Computed values

formula & space group & system & functional & remark & IP [eV] & measured \\
\hline
IrSb$_{2}$ & P2$_{1}$/c, no. 14 & (001) facet, top layer Sb, then Sb and Ir, from the bulk band edges & DFT-r2SCAN & - & 4.75 & - \\
ScAsS & Pnma, no. 62 & (102) facet, top layer As, then S, from the bulk band edges & DFT-r2SCAN & - & 5.72 & - \\
C$_{18}$H$_{12}$F$_{4}$MnN$_{2}$O$_{6}$ & P$\bar{1}$, no. 2 & (1$\bar{1}$0) facet, top layer H (out of CH), then N, C (out of CF), H, C, C, H, C (out of CO$_{2}$), C, a half layer of H and 2 H, from the bulk band edges & r2SCAN+rVV10 & - & 5.09 & - \\
lithium rhenate(VII) & P$\bar{1}$, no. 2 & (010) facet, top layer O, then LiReO (out of Li$_{2}$ReO$_{2}$), a half layer of O and LiO$_{4}$, from the bulk band edges & DFT-r2SCAN & - & 8.36 & - \\
6H-ZnSe & P63mc & (10-10) surface, ending in ZnSe over ZnSe, from the bulk band edges & DFT-HSE06 & - & 6.56 & ZnSe (phase not stated): ionisation energy = 6.82 eV (photothreshold) \\
GeSb$_{4}$S$_{7}$ & P2$_{1}$/m, no. 11 & (001) facet, top layer S, then Ge, from the bulk band edges & r2SCAN+rVV10 & - & 5.64 & - \\
chalcopyrite ZnSnAs2 & I-42d & (110) surface, ending in As over ZnSn, from the bulk band edges & r2SCAN+rVV10 & - & 5.04 & - \\
anti-Ruddlesden–Popper Ca$_{4}$As$_{2}$O & - & (103) facet, top layer a half layer of Ca, then As, from the bulk band edges & DFT-r2SCAN & - & 2.24 & - \\
potassium neodymium double tungstate & C2/m, no. 12 & (010) facet, top layer Nd, then 2 O and W, from the bulk band edges & DFT-r2SCAN & 4f levels left out & 5.39 & - \\
CaCu3O4 & Pm-3n & (111) surface, ending in half a plane of Ca over Cu3O4, from the bulk band edges & DFT-r2SCAN & - & 4.38 & - \\
GdY$_{15}$O$_{24}$ & C2, no. 5 & (001) facet, top layer YO$_{2}$, then O, 2 Y, O, YO$_{2}$, YO$_{3}$ and GdY, from the bulk band edges & DFT-r2SCAN & - & 5.20 & - \\
Pr(HF)(BF$_{4}$)$_{2}$F & P2$_{1}$/m, no. 11 & (10$\bar{1}$) facet, top layer F (out of 4 F), then F (out of F$_{2}$B), H, FB (out of F$_{2}$B), 3 F (out of 4 F) and FB, from the bulk band edges & DFT-HSE06 & 4f levels left out & 12.16 & - \\
indium telluride chloride & P2$_{1}$/c, no. 14 & (010) facet, top layer Cl, then In, from the bulk band edges & DFT-HSE06 & - & 7.32 & - \\
Cu$_{2}$ZnO$_{4}$ & Fd$\bar{3}$m, no. 227 & (111) facet, top layer Zn, then 3 O, from the bulk band edges & DFT-HSE06 & - & 8.58 & - \\
BaLaBi$_{2}$S$_{6}$ & P2$_{1}$/c, no. 14 & (011) facet, top layer S, then S and Bi, from the bulk band edges & DFT-HSE06 & - & 4.76 & - \\
lead sulphide & Cmcm, no. 63 & (111) facet, top layer PbS, then PbS, from the bulk band edges & r2SCAN+rVV10 & - & 4.99 & PbS (Fm-3m): ionisation energy = 5 eV (photoemission threshold) \\
CdZn$_{7}$Se$_{8}$ & F$\bar{4}$3m, no. 216 & (100) facet, top layer a half layer of Zn, then 4 Se, from the bulk band edges & DFT-r2SCAN & - & 5.61 & - \\
AgMgVO4 & Pnma & (101) surface, ending in O (out of Ag2VO) over 2 O, Ag2V (out of Ag2VO) and V, from the bulk band edges & DFT-r2SCAN & - & 7.26 & - \\
YAgSe$_{2}$ & P2$_{1}$2$_{1}$2$_{1}$, no. 19 & (011) facet, top layer Ag, then Se, from the bulk band edges & DFT-HSE06 & - & 5.77 & - \\
MgGa$_{2}$V$_{3}$O$_{8}$ & C2/m, no. 12 & (100) facet, top layer MgVO$_{4}$, then Ga, from the bulk band edges & DFT-r2SCAN & - & 4.21 & - \\
eitelite Na$_{2}$Mg(CO$_{3}$)$_{2}$ & - & (0001) facet, top layer Na, then CO$_{3}$, from the bulk band edges & DFT-HSE06 & - & 6.09 & - \\
RuSbAs & Pmn2$_{1}$, no. 31 & (010) facet, top layer Sb, then Ru, from the bulk band edges & DFT-r2SCAN & - & 5.03 & - \\
Sr$_{3}$Ni$_{2}$O$_{6}$ & R$\bar{3}$c, no. 167 & (11$\bar{2}$0) facet, top layer 2 Sr, then 2 O, from the bulk band edges & r2SCAN+U & - & 3.39 & - \\
NH4AlF4 & P42/mbc & (100) surface, ending in F over H, from the bulk band edges & DFT-HSE06 & - & 10.46 & - \\